LAK on r²SCAN geometries predicts that an O atom (bonded to 1 In, 1 Ga and 1 Zn; 3.12 Å from the defect) at an O vacancy (charge 0; the missing O was bonded to 3 In; nearest metals In at 1.9 Å, In at 2.0 Å, In at 2.1 Å, Zn at 2.9 Å and Ga at 3.4 Å) in amorphous InGaZnO4 cooled from the melt at 3 K/ps (remark: such values missed their lab check; a learned potential made the glass) has an oxygen-17 quadrupolar coupling C_Q of 4.39 MHz.
LAK on r²SCAN geometries gives an O atom (bonded to 2 Ga and 2 Zn; 3.23 Å from the defect) at interstitial H (charge +1; as a hydroxyl; nearest metals Ga at 2.4 Å, Zn at 2.5 Å, Zn at 2.6 Å, Zn at 3.1 Å and Ga at 3.2 Å) in amorphous InGaZnO_x (In/Ga/Zn molar ratio 5/1/3) (remark: such values missed their lab check; a learned potential made the glass; includes a lasting rearrangement of the glass) an oxygen-17 quadrupolar coupling C_Q of 3.24 MHz.